Calculated properties

| Formula | Symmetry | System | Functional | Remark | Result |
|---|---|---|---|---|---|
| Ba<sub>5</sub>Pt<sub>2</sub>O<sub>9</sub> | P321 | native oxygen interstitial | DD-RSH-CAM | further charges may be stable | (-1/0) CTL above the VBM 2.44 eV; (-1/0) CTL below the CBM 2.60 eV; (-2/-1) CTL above the VBM 2.64 eV; (-2/-1) CTL below the CBM 2.41 eV |
| celestite (SrSO<sub>4</sub>) | - | thulium-on-strontium substitution | r2SCAN with HSE06 band edges | 4f levels left out | (-1/+1) CTL above the VBM 4.99 eV; (-1/+1) CTL below the CBM 3.11 eV; (-3/-1) CTL above the VBM 6.12 eV; (-3/-1) CTL below the CBM 1.97 eV |
| (1-12)-oriented C<sub>2</sub>H<sub>5</sub>CdN<sub>3</sub>O<sub>5</sub>S surface | P-1 | outermost layer O, subsurface HO, from the bulk band edges | HSE06 | - | electron affinity (EA) 1.63 eV |
| NbOF<sub>3</sub> | Cmcm | - | r2SCAN+rVV10 | - | exfoliation energy (E<sub>exf</sub>) 26.5 meV/Å^2; exfoliation energy 83 meV atom⁻¹; depth of the monolayer valence band maximum below the vacuum level 10.12 eV; electron affinity (EA) of a single layer 6.96 eV; layer thickness z<sub>max</sub> − z<sub>min</sub> from atomic coordinates 3.64 Å |
| Ca2Pt2Al | C2/c | (001) surface, ending in Al over Ca | r2SCAN | - | work function φ 3.56 eV |
| Fe<sub>2</sub>AlB<sub>2</sub> MAB phase | - | isolated Si solute atom | r2SCAN | it replaces Al; with a chemical potential of -0.51 eV for the replaced atom | enthalpy of dissolution of the solute from its elemental form 0.35 eV |
| YInF<sub>6</sub> | Fm-3m | indium-on-yttrium antisite | r2SCAN with HSE06 band edges | - | N<sub>unpaired</sub> (q = 0) 0.00; N<sub>unpaired</sub> (q = -1) 1 |
| gittinsite (CaZrSi<sub>2</sub>O<sub>7</sub>) | - | (001) surface, outermost layer half a layer of O, subsurface Si, from the bulk band edges | r2SCAN | - | electron affinity (EA) 5.06 eV |
| BiInS<sub>3</sub> | P2<sub>1</sub>/m | cobalt-on-indium substitution, in the growth that favours it most | r2SCAN+rVV10 with HSE06 band edges | - | E<sub>f</sub>(q = +3, E<sub>F</sub> = E<sub>VBM</sub>) 0.07 eV; E<sub>f</sub>(q = +2, E<sub>F</sub> = E<sub>VBM</sub>) 0.21 eV; E<sub>f</sub>(q = +1, E<sub>F</sub> = E<sub>VBM</sub>) 1.22 eV; E<sub>f</sub>(q = 0, E<sub>F</sub> = E<sub>VBM</sub>) 1.00 eV; E<sub>f</sub>(q = -1, E<sub>F</sub> = E<sub>VBM</sub>) 2.04 eV; E<sub>f</sub>(q = -2, E<sub>F</sub> = E<sub>VBM</sub>) 3.85 eV |
| (100)-oriented Pr<sub>9</sub>Ga<sub>4</sub> surface | I4/m | outermost layer half a layer of Pr, subsurface Pr and PrGa | r2SCAN | - | work function φ 3.10 eV |
| (001)-oriented NaFe(SO<sub>4</sub>)F·2H<sub>2</sub>O surface | P2<sub>1</sub>/m | outermost layer O, subsurface O and 2 H, from the bulk band edges | HSE06 | - | ionization energy 5.90 eV |
| (10-11)-oriented BaMg<sub>2</sub>P<sub>2</sub> surface | P-3m1 | outermost layer Mg, subsurface P | r2SCAN+rVV10 | - | Mg surface-atom displacement along the outward normal, referenced to the slab center -0.38 Å |
| (101)-oriented ThCr2Si2-type ScCo<sub>2</sub>Si<sub>2</sub> surface | - | outermost layer Sc, subsurface Co | r2SCAN | - | work function φ 3.13 eV |
| KBi4F13 | I-4 | Mg on Bi's site, in the growth that favours it most | r2SCAN with HSE06 band edges | further charges may be stable | energy of defect formation with the Fermi level at the gap centre -0.39 eV |
| zincblende GaAs | - | interstitial palladium diffusion, neutral charge state | HSE06 | - | E<sub>m</sub> (3D) 0.06 eV |
| Ca<sub>2</sub>NiGe | R3m | - | r2SCAN+rVV10 | - | calculated monolayer energy gap 0.00 eV |
| (01-12)-oriented CaCu<sub>2</sub>F<sub>9</sub> surface | P321 | outermost layer CuF<sub>2</sub>, subsurface F | r2SCAN | The electron affinity lies outside the usual range, so it may be wrong | Cu surface-atom displacement along the outward normal, referenced to the slab center -0.52 Å |
| BaPdAs | P-6m2 | (10-10) surface, ending in half a plane of Ba over As | r2SCAN+rVV10 | - | work function φ 2.39 eV |
| (10-10)-oriented TiTa<sub>2</sub>AlC<sub>2</sub> surface | P6<sub>3</sub>/mmc | outermost layer 0.5 Al (out of TiAl), subsurface Ta (out of TaC), C (out of TaC), TiAl<sub>0.5</sub> (out of TiAl) and TaC | r2SCAN | - | surface formation energy 2.25 J m⁻² |
| C<sub>8</sub>H<sub>6</sub>Cl<sub>2</sub>Cu<sub>2</sub>N<sub>4</sub> | P2<sub>1</sub>/c | - | r2SCAN+rVV10 | - | interlayer binding energy without relaxation of the isolated layer 43.1 meV/Å^2; d<sub>interlayer</sub> (bulk) 5.73 Å; closest interlayer contact distance 2.61 Å |
| corundum (Al<sub>2</sub>O<sub>3</sub>) | - | fluorine-germanium pair (F<sub>O</sub>–Ge<sub>Al</sub>) | HSE06 | some electrons of F_O–Ge_Al(-3) may be the host's own | defect magnetic moment μ in the q = -3 state 1 Bohr magnetons |
| ilmenite-type LiNbO<sub>3</sub> | - | holmium-on-lithium substitution | HSE06 | further charges may be stable; 4f levels left out | (0/+2) CTL above the VBM 4.31 eV; (0/+2) CTL below the CBM 1.19 eV |
| HfZrO4 | Pc | F on O's site next to Ti on Hf's site, an ordered alloy | HSE06 | - | defect magnetic moment μ in the q = +2 state 1 Bohr magnetons; defect magnetic moment μ in the q = +1 state 0 Bohr magnetons; defect magnetic moment μ in the q = 0 state 1 Bohr magnetons; defect magnetic moment μ in the q = -1 state 2 Bohr magnetons |
| (101)-oriented Ga<sub>2</sub>TeSe<sub>2</sub> surface | I4<sub>1</sub>md | outermost layer half a layer of Ga, subsurface 3 Se, from the bulk band edges | r2SCAN+rVV10 | - | electron affinity (EA) 3.39 eV |